DFT results

Task: estimate the r2SCAN+U result for λ-MnO2 (element: Li).
Answer: average voltage V_ave on Li uptake 3.89 V and gravimetric capacity when filled with Li 148 mAh/g

Task: estimate the r2SCAN meta-GGA result for hexagonal WCoP in P-62m, #189.
Answer: enthalpy of formation -0.4 eV per atom

Q: What does LDA against the same mixture give for tetragonal NaCu3S2 in P-42m, #111 (compare: mixture)?
A: The LDA decomposition energy (compound minus competing-phase mixture) is 83 meV per atom.

Q: What does r2SCAN meta-GGA give for monoclinic Sr4TiRu3O12 in P21/c, #14?
A: The highest magnetic moment on any atom is 1.12 μ_B, the magnetisation μ_0M is 0.29 T, the absolute DOS spin polarization at E_F is 100 % and the energy gain of the FM state over the most stable alternative spin configuration is 46 meV per magnetic atom.